Relaxed structures from a DFT study of these cases, among others:
- the reaction 1/2 N2(g) → N(surface) on initially bare InP(110), after adsorbing 1.4 N per nm²
- the reaction N(g) → N(surface) on initially bare InP(110), after adsorbing 1.4 N per nm²
- the reaction NH3(g) → N(surface) + 3/2 H2(g) on initially bare InP(110), after adsorbing 1.4 N per nm²
- the removal of one surface atom as In(g) on initially bare InP(110), after adsorbing 1.4 N per nm²
- the removal of one surface atom as In(g) on bare InP(110)
- the reaction 1/2 N2(g) → N(surface) on initially bare InP(110), after adsorbing 2.7 N per nm²
- the reaction N(g) → N(surface) on initially bare InP(110), after adsorbing 2.7 N per nm²
- the reaction NH3(g) → N(surface) + 3/2 H2(g) on initially bare InP(110), after adsorbing 2.7 N per nm²

They can include metastable forms and reference structures, such as a clean host or a free molecule. Learned potentials proposed many of the starting structures, and made any amorphous part.

The surface at one coverage (In30N2P30), relaxed in r2SCAN+rVV10 with the first 24 atoms held:
62
Lattice="12.4857 0 0 0 11.7716 0 0 0 28" pbc="T T F"
P 2.082 1.655 2
P 6.243 1.657 2.001
P 10.404 1.655 2
P 2.081 7.543 2.002
P 6.243 7.545 2.001
P 10.405 7.543 2.002
In 0 0.414 2.65
In 4.163 0.413 2.651
In 8.323 0.413 2.651
In 0 6.3 2.651
In 4.162 6.301 2.651
In 8.323 6.301 2.651
In 2.083 2.927 4.23
In 6.243 2.928 4.231
In 10.403 2.927 4.23
In 2.08 8.813 4.234
In 6.243 8.815 4.232
In 10.406 8.813 4.234
P 0 4.403 4.308
P 4.162 4.407 4.311
P 8.323 4.407 4.311
P 0 10.293 4.313
P 4.161 10.292 4.313
P 8.325 10.292 4.313
In 4.167 0.022 6.374
In 12.465 0.012 6.402
P 2.078 1.496 6.373
P 6.261 1.49 6.375
P 10.401 1.543 6.425
In 0.002 5.891 6.383
In 4.151 5.894 6.389
In 8.309 5.896 6.397
P 2.076 7.399 6.395
P 6.232 7.389 6.379
P 10.4 7.371 6.367
In 8.355 11.76 6.418
P 0.025 4.391 8.441
P 4.177 10.324 8.446
In 2.089 2.904 8.523
In 6.245 2.916 8.512
P 4.159 4.413 8.475
P 8.291 4.439 8.48
In 10.404 8.747 8.527
In 6.232 8.808 8.517
In 2.094 8.862 8.522
P 8.339 10.253 8.517
P 12.461 10.28 8.478
In 10.385 2.967 8.616
In 4.167 0.429 10.123
In 8.33 0.422 10.139
In 12.481 0.418 10.123
In 0.303 6.229 10.122
In 4.135 6.336 10.098
N 10.8 7.34 10.057
In 7.896 6.005 10.421
P 2.08 1.661 10.767
P 6.248 1.676 10.761
P 10.408 1.652 10.813
P 2.162 7.669 10.8
P 6.118 7.661 10.795
P 10.619 6.48 11.414
N 9.305 5.842 11.916

The surface at one coverage (In30N4P30), relaxed in r2SCAN+rVV10 with the first 24 atoms held:
64
Lattice="12.4857 0 0 0 11.7716 0 0 0 28" pbc="T T F"
P 2.082 1.655 2
P 6.243 1.657 2.001
P 10.404 1.655 2
P 2.081 7.543 2.002
P 6.243 7.545 2.001
P 10.405 7.543 2.002
In 0 0.414 2.65
In 4.163 0.413 2.651
In 8.323 0.413 2.651
In 0 6.3 2.651
In 4.162 6.301 2.651
In 8.323 6.301 2.651
In 2.083 2.927 4.23
In 6.243 2.928 4.231
In 10.403 2.927 4.23
In 2.08 8.813 4.234
In 6.243 8.815 4.232
In 10.406 8.813 4.234
P 0 4.403 4.308
P 4.162 4.407 4.311
P 8.323 4.407 4.311
P 0 10.293 4.313
P 4.161 10.292 4.313
P 8.325 10.292 4.313
P 6.268 7.359 6.328
In 8.341 0.004 6.399
In 4.144 0.061 6.352
P 2.046 1.5 6.371
P 6.259 1.512 6.397
P 10.414 1.503 6.398
In 0.002 5.895 6.377
In 4.161 5.905 6.395
P 2.081 7.4 6.408
P 10.397 7.37 6.365
In 12.469 11.741 6.419
In 8.342 5.823 6.48
In 6.195 8.934 8.319
P 12.479 4.349 8.423
P 4.174 4.402 8.443
P 4.114 10.368 8.431
In 2.103 2.925 8.502
In 6.338 3.025 8.495
In 10.303 2.966 8.526
In 10.38 8.758 8.515
P 12.472 10.246 8.525
P 8.334 10.276 8.51
In 2.11 8.8 8.581
P 8.359 4.563 8.677
N 5.682 7.642 9.89
In 0.168 6.253 10.012
N 10.724 7.196 9.986
In 8.353 0.429 10.131
In 12.472 0.437 10.112
In 4.115 0.478 10.091
In 4.122 6.109 10.312
P 6.245 1.66 10.712
P 9.557 6.337 10.68
P 6.722 6.805 10.713
N 8.227 7.29 10.672
P 2.054 1.704 10.77
P 10.406 1.684 10.779
P 2.097 7.538 10.858
N 6.06 5.584 11.447
In 7.466 3.951 12.18

The surface at one coverage (In30N6P30), relaxed in r2SCAN+rVV10 with the first 24 atoms held:
66
Lattice="12.4857 0 0 0 11.7716 0 0 0 28" pbc="T T F"
P 2.082 1.655 2
P 6.243 1.657 2.001
P 10.404 1.655 2
P 2.081 7.543 2.002
P 6.243 7.545 2.001
P 10.405 7.543 2.002
In 0 0.414 2.65
In 4.163 0.413 2.651
In 8.323 0.413 2.651
In 0 6.3 2.651
In 4.162 6.301 2.651
In 8.323 6.301 2.651
In 2.083 2.927 4.23
In 6.243 2.928 4.231
In 10.403 2.927 4.23
In 2.08 8.813 4.234
In 6.243 8.815 4.232
In 10.406 8.813 4.234
P 0 4.403 4.308
P 4.162 4.407 4.311
P 8.323 4.407 4.311
P 0 10.293 4.313
P 4.161 10.292 4.313
P 8.325 10.292 4.313
In 0.064 0.085 6.319
P 10.43 1.511 6.333
P 10.369 7.259 6.315
In 4.149 0.034 6.393
In 8.328 0.066 6.362
P 6.231 1.52 6.363
P 2.101 1.6 6.436
In 12.469 5.797 6.44
In 4.187 5.88 6.424
P 2.064 7.311 6.362
P 6.273 7.417 6.445
In 8.261 5.77 6.511
In 10.458 8.889 8.208
P 0.109 10.255 8.261
In 2.168 8.789 8.441
P 4.199 10.298 8.42
In 10.169 2.775 8.536
In 6.218 2.953 8.495
P 8.466 10.424 8.479
P 4.103 4.424 8.552
P 12.279 4.39 8.625
In 6.327 8.847 8.64
In 1.987 2.979 8.654
P 8.264 4.427 8.709
N 10.431 0.995 9.772
N 5.783 1.475 9.947
In 12.425 0.263 9.999
In 12.436 6.485 10.068
In 4.149 6.387 10.162
N 10.85 7.983 10.153
P 9.383 11.622 10.199
In 3.916 0.195 10.315
P 6.573 0.443 10.831
P 6.31 7.48 10.762
P 2.046 7.651 10.764
P 1.879 1.6 10.851
N 8.128 0.411 11.023
N 10.229 10.488 11.026
In 8.538 5.85 11.118
P 10.749 9.02 11.4
N 5.617 11.193 11.545
In 6.555 9.54 12.791

The surface at one coverage (In30N6P30), relaxed in r2SCAN+rVV10 with the first 24 atoms held:
66
Lattice="12.4857 0 0 0 11.7716 0 0 0 28" pbc="T T F"
P 2.082 1.655 2
P 6.243 1.657 2.001
P 10.404 1.655 2
P 2.081 7.543 2.002
P 6.243 7.545 2.001
P 10.405 7.543 2.002
In 0 0.414 2.65
In 4.163 0.413 2.651
In 8.323 0.413 2.651
In 0 6.3 2.651
In 4.162 6.301 2.651
In 8.323 6.301 2.651
In 2.083 2.927 4.23
In 6.243 2.928 4.231
In 10.403 2.927 4.23
In 2.08 8.813 4.234
In 6.243 8.815 4.232
In 10.406 8.813 4.234
P 0 4.403 4.308
P 4.162 4.407 4.311
P 8.323 4.407 4.311
P 0 10.293 4.313
P 4.161 10.292 4.313
P 8.325 10.292 4.313
In 4.17 0.07 6.316
In 8.297 0.074 6.344
P 6.237 7.38 6.336
P 10.463 1.436 6.383
P 2.035 1.494 6.383
P 6.239 1.575 6.403
In 0.04 5.817 6.441
In 4.117 5.946 6.363
In 8.319 5.924 6.377
P 2.028 7.44 6.423
P 10.463 7.389 6.388
In 0.061 11.628 6.594
P 4.255 10.371 8.334
In 10.265 2.982 8.404
P 4.072 4.462 8.415
In 6.285 8.872 8.403
In 10.653 9.018 8.362
N 0.108 10.198 8.447
P 8.389 10.33 8.366
P 8.207 4.458 8.469
In 2.104 9.026 8.522
In 6.104 2.948 8.609
P 12.47 4.285 8.579
In 2.123 2.747 8.684
In 3.53 0.585 9.859
N 12.043 0.59 9.912
N 9.53 1.649 9.959
In 4.218 6.349 10.028
In 8.215 6.428 10.017
P 0.392 10.929 9.973
In 7.742 0.262 10.139
In 0 6.336 10.05
N 1.932 11.001 10.303
P 10.552 0.555 10.37
P 10.369 7.653 10.531
P 2.093 7.523 10.657
P 6.204 7.699 10.72
P 5.776 1.609 10.798
N 12.283 9.986 11.196
N 9.891 11.129 11.201
P 10.817 9.871 11.867
In 1.97 9.854 12.364

The surface at one coverage (In30N12P30), relaxed in r2SCAN+rVV10 with the first 24 atoms held:
72
Lattice="12.4857 0 0 0 11.7716 0 0 0 28" pbc="T T F"
P 2.082 1.655 2
P 6.243 1.657 2.001
P 10.404 1.655 2
P 2.081 7.543 2.002
P 6.243 7.545 2.001
P 10.405 7.543 2.002
In 0 0.414 2.65
In 4.163 0.413 2.651
In 8.323 0.413 2.651
In 0 6.3 2.651
In 4.162 6.301 2.651
In 8.323 6.301 2.651
In 2.083 2.927 4.23
In 6.243 2.928 4.231
In 10.403 2.927 4.23
In 2.08 8.813 4.234
In 6.243 8.815 4.232
In 10.406 8.813 4.234
P 0 4.403 4.308
P 4.162 4.407 4.311
P 8.323 4.407 4.311
P 0 10.293 4.313
P 4.161 10.292 4.313
P 8.325 10.292 4.313
P 2.192 1.523 6.247
P 1.977 7.343 6.35
P 6.205 7.274 6.344
In 8.347 0.011 6.404
In 0.094 0.109 6.354
P 6.228 1.481 6.417
In 4.087 5.845 6.434
In 12.374 5.84 6.391
In 4.175 11.697 6.434
P 10.446 1.548 6.464
In 8.326 5.855 6.454
P 10.383 7.441 6.466
N 0.784 10.944 8.107
In 1.684 9.044 8.193
In 2.06 2.769 8.446
P 4.117 10.033 8.397
P 8.216 10.107 8.365
P 8.236 4.36 8.543
P 0.164 4.506 8.548
In 6.171 8.563 8.532
In 6.134 2.925 8.554
P 4.03 4.393 8.567
In 10.401 2.969 8.679
In 10.39 8.706 8.77
N 0.907 5.745 9.346
P 1.128 0.002 9.478
N 2.389 0.998 9.608
N 0.052 8.393 9.638
N 12.314 1.014 9.729
In 7.824 0.193 9.957
P 10.973 0.256 9.996
N 9.713 1.185 9.96
In 4.204 0.098 10.149
In 3.819 6.282 10.233
N 9.687 7.331 10.192
P 0.68 6.958 10.348
N 10.971 10.465 10.283
In 7.931 5.965 10.492
N 1.192 10.639 10.68
P 6.046 1.633 10.826
N 2.167 7.425 10.872
P 5.96 7.48 10.869
P 12.368 9.646 10.935
P 10.509 6.453 11.196
N 12.063 6.465 11.49
In 2.968 9.454 11.566
N 9.626 5.336 11.879
In 11.203 3.832 12.4

The surface at one coverage (In30N18P30), relaxed in r2SCAN+rVV10 with the first 24 atoms held:
78
Lattice="12.4857 0 0 0 11.7716 0 0 0 28" pbc="T T F"
P 2.082 1.655 2
P 6.243 1.657 2.001
P 10.404 1.655 2
P 2.081 7.543 2.002
P 6.243 7.545 2.001
P 10.405 7.543 2.002
In 0 0.414 2.65
In 4.163 0.413 2.651
In 8.323 0.413 2.651
In 0 6.3 2.651
In 4.162 6.301 2.651
In 8.323 6.301 2.651
In 2.083 2.927 4.23
In 6.243 2.928 4.231
In 10.403 2.927 4.23
In 2.08 8.813 4.234
In 6.243 8.815 4.232
In 10.406 8.813 4.234
P 0 4.403 4.308
P 4.162 4.407 4.311
P 8.323 4.407 4.311
P 0 10.293 4.313
P 4.161 10.292 4.313
P 8.325 10.292 4.313
P 2.155 1.304 6.183
P 6.231 1.347 6.293
In 12.368 5.854 6.345
P 2.092 7.129 6.29
P 10.394 7.421 6.319
In 12.402 0.078 6.42
P 10.326 1.558 6.406
In 4.325 5.899 6.405
In 8.278 5.973 6.395
P 6.237 7.567 6.458
In 4.199 11.573 6.5
In 8.362 11.61 6.587
In 6.33 3.079 8.081
N 11.822 4.828 8.092
N 12.088 10.696 8.106
In 10.603 9.127 8.17
N 4.645 4.907 8.306
In 2.382 2.247 8.422
In 10.389 3.178 8.411
P 8.249 4.611 8.516
N 1.922 4.407 8.568
In 1.82 7.636 8.7
N 2.127 9.791 8.696
P 8.517 10.371 8.848
In 6.66 8.643 8.873
P 3.413 10.767 8.908
P 0.395 4.59 9.242
P 0.552 10.077 9.229
P 3.375 4.788 9.282
N 12.472 8.551 9.492
N 2.944 0.419 9.695
N 0.761 1.707 9.698
N 5.936 2.183 9.92
In 6.398 5.994 9.9
N 3.086 6.216 10.137
N 3.598 3.489 10.256
P 4.78 9.845 10.337
P 12.126 2.818 10.358
N 0.502 5.792 10.395
P 1.481 0.55 10.611
N 0.693 10.912 10.629
In 5.097 0.493 10.877
P 5.183 3.199 10.919
P 1.866 5.991 11.207
In 11.523 7.639 11.327
N 5.866 4.572 11.372
N 1.73 0.93 12.144
N 4.782 2.266 12.245
In 2.669 2.766 12.192
N 1.692 7.211 12.327
N 2.196 4.862 12.481
In 0.836 10.728 12.998
In 6.021 4.051 13.545
P 2.015 6.148 13.52

The surface at one coverage (In30N18P30), relaxed in r2SCAN+rVV10 with the first 24 atoms held:
78
Lattice="12.4857 0 0 0 11.7716 0 0 0 28" pbc="T T F"
P 2.082 1.655 2
P 6.243 1.657 2.001
P 10.404 1.655 2
P 2.081 7.543 2.002
P 6.243 7.545 2.001
P 10.405 7.543 2.002
In 0 0.414 2.65
In 4.163 0.413 2.651
In 8.323 0.413 2.651
In 0 6.3 2.651
In 4.162 6.301 2.651
In 8.323 6.301 2.651
In 2.083 2.927 4.23
In 6.243 2.928 4.231
In 10.403 2.927 4.23
In 2.08 8.813 4.234
In 6.243 8.815 4.232
In 10.406 8.813 4.234
P 0 4.403 4.308
P 4.162 4.407 4.311
P 8.323 4.407 4.311
P 0 10.293 4.313
P 4.161 10.292 4.313
P 8.325 10.292 4.313
In 4.116 6.097 6.232
P 2.115 1.418 6.259
P 6.248 1.46 6.3
P 10.395 7.203 6.306
In 8.312 0.001 6.415
P 10.421 1.449 6.422
P 1.947 7.436 6.381
P 6.256 7.45 6.369
In 4.196 11.707 6.442
In 0.016 11.739 6.464
In 0.044 5.684 6.583
In 8.216 5.756 6.572
N 12.474 10.296 8.1
In 2.897 2.752 8.189
N 12.322 4.268 8.172
In 10.913 8.686 8.202
In 6.253 3.06 8.29
In 10.364 3.188 8.276
P 4.336 4.766 8.304
In 1.937 9.002 8.433
In 5.913 8.752 8.572
P 8.029 10.329 8.6
P 4.006 10.547 8.709
P 8.283 4.493 8.801
N 4.647 1.859 9.214
N 1.158 0.542 9.303
N 9.488 9.879 9.321
P 0.166 11.107 9.542
P 0.245 3.911 9.69
N 2.199 7.287 9.807
N 11.984 7.669 9.759
In 4.296 6.77 9.912
N 1.673 2.992 9.983
N 11.485 2.891 10.146
N 11.228 11.758 10.18
P 4.343 0.732 10.267
P 0.769 6.817 10.451
P 1.552 1.413 10.609
N 0.66 5.209 10.619
N 0.737 9.958 10.569
In 7.192 11.547 10.605
P 10.08 10.601 10.733
P 12.152 8.769 11.048
N 3 0.949 11.159
P 11.464 1.57 11.214
N 5.401 0.249 11.363
In 2.791 4.463 11.383
N 10.811 9.427 11.549
N 8.974 11.365 11.586
N 0.488 1.403 11.797
In 2.552 9.017 11.829
N 0.585 7.7 11.892
In 3.891 0.01 13.169
In 9.478 1.088 13.21

The surface at one coverage (In30N24P30), relaxed in r2SCAN+rVV10 with the first 24 atoms held:
84
Lattice="12.4857 0 0 0 11.7716 0 0 0 28" pbc="T T F"
P 2.082 1.655 2
P 6.243 1.657 2.001
P 10.404 1.655 2
P 2.081 7.543 2.002
P 6.243 7.545 2.001
P 10.405 7.543 2.002
In 0 0.414 2.65
In 4.163 0.413 2.651
In 8.323 0.413 2.651
In 0 6.3 2.651
In 4.162 6.301 2.651
In 8.323 6.301 2.651
In 2.083 2.927 4.23
In 6.243 2.928 4.231
In 10.403 2.927 4.23
In 2.08 8.813 4.234
In 6.243 8.815 4.232
In 10.406 8.813 4.234
P 0 4.403 4.308
P 4.162 4.407 4.311
P 8.323 4.407 4.311
P 0 10.293 4.313
P 4.161 10.292 4.313
P 8.325 10.292 4.313
In 12.46 0.209 6.188
P 6.143 1.263 6.204
In 12.477 6.032 6.234
P 6.246 7.272 6.222
P 10.367 1.654 6.424
In 8.41 5.924 6.388
P 10.401 7.526 6.404
P 2.184 1.424 6.516
In 4.197 5.728 6.537
P 2.163 7.293 6.453
In 8.356 11.755 6.466
In 4.072 11.45 6.651
N 11.967 10.881 7.843
N 12.091 5.011 7.992
In 6.323 2.835 8.078
In 6.254 8.808 8.187
N 4.883 4.603 8.312
In 10.637 9.251 8.316
N 2.107 10.196 8.332
In 10.835 3.316 8.354
N 2.235 4.438 8.426
P 8.416 4.352 8.383
N 4.763 10.391 8.489
P 8.259 10.345 8.62
In 1.447 7.681 8.894
P 0.565 10.426 8.916
In 1.539 1.709 8.971
P 0.723 4.587 9.05
P 3.587 4.429 9.274
P 3.386 10.064 9.32
N 12.454 9.022 9.524
N 5.712 7.259 9.551
N 0.186 3.158 9.667
In 6.618 5.396 9.755
N 3.295 8.461 9.908
N 6.201 1.932 9.975
N 0.718 11.669 10.051
N 3.709 3.069 10.181
N 0.85 5.848 10.186
In 6.501 11.582 10.163
N 3.499 5.803 10.442
P 4.434 7.386 10.484
N 3.246 11.093 10.591
P 5.279 2.759 11.02
P 1.985 5.754 11.31
P 1.738 11.319 11.277
N 5.907 4.239 11.382
N 4.753 7.598 12.028
In 2.699 2.548 12.111
N 4.747 1.971 12.331
In 4.82 11.578 12.335
N 1.828 0.717 12.405
N 1.933 4.476 12.376
N 1.377 10.135 12.354
N 1.972 6.828 12.556
In 3.061 8.775 12.608
In 4.872 5.487 12.795
P 2.328 5.565 13.67
N 3.571 10.597 13.738
P 1.989 11.184 13.68

The surface at one coverage (In30N24P30), relaxed in r2SCAN+rVV10 with the first 24 atoms held:
84
Lattice="12.4857 0 0 0 11.7716 0 0 0 28" pbc="T T F"
P 2.082 1.655 2
P 6.243 1.657 2.001
P 10.404 1.655 2
P 2.081 7.543 2.002
P 6.243 7.545 2.001
P 10.405 7.543 2.002
In 0 0.414 2.65
In 4.163 0.413 2.651
In 8.323 0.413 2.651
In 0 6.3 2.651
In 4.162 6.301 2.651
In 8.323 6.301 2.651
In 2.083 2.927 4.23
In 6.243 2.928 4.231
In 10.403 2.927 4.23
In 2.08 8.813 4.234
In 6.243 8.815 4.232
In 10.406 8.813 4.234
P 0 4.403 4.308
P 4.162 4.407 4.311
P 8.323 4.407 4.311
P 0 10.293 4.313
P 4.161 10.292 4.313
P 8.325 10.292 4.313
P 2.085 1.278 6.146
P 6.28 1.492 6.302
In 8.298 6.064 6.339
P 6.139 7.378 6.345
In 8.39 0.031 6.354
In 12.307 0.077 6.366
P 10.5 7.44 6.423
In 4.276 11.732 6.361
P 10.347 1.696 6.474
In 4.241 5.648 6.524
In 0.09 5.913 6.459
P 2.223 7.279 6.514
N 4.344 10.302 7.889
N 4.891 4.396 8.243
In 6.087 9.112 8.238
In 10.719 9.271 8.263
In 1.922 2.03 8.436
P 8.334 10.253 8.369
N 11.767 11.281 8.394
In 6.444 2.631 8.598
P 8.016 4.913 8.598
N 12.375 5.432 8.612
N 1.919 11.119 8.739
N 2.237 4.176 8.886
In 1.756 7.931 8.946
In 10.466 1.181 9.149
P 3.368 10.525 9.138
In 10.402 4.925 9.232
P 3.802 4.032 9.408
N 0.085 9.079 9.375
P 0.461 10.662 9.422
In 5.952 6.008 9.627
N 3.938 2.393 9.723
P 1.068 5.064 9.66
N 0.28 1.856 9.783
In 7.906 0.61 9.981
N 3.203 9.136 9.984
N 5.649 8.035 10.103
N 4.105 11.579 10.191
N 1.875 6.307 10.344
N 10.532 3.198 10.368
N 4.201 5.043 10.632
P 12.013 2.979 10.816
P 3.817 1.255 10.939
N 0.456 4.298 10.959
P 4.364 8.583 11.027
N 0.431 11.257 10.957
N 6.841 11.05 11.146
P 0.789 1.001 11.176
P 3.089 5.974 11.463
P 5.308 11.234 11.463
N 2.325 1.475 11.604
In 7.439 8.982 11.785
N 3.765 7.363 11.916
N 4.829 9.765 12.024
N 4.931 0.965 12.062
N 12.433 2.069 12.176
In 1.766 3.431 12.503
N 2.643 5.259 12.842
In 3.262 7.037 14.248
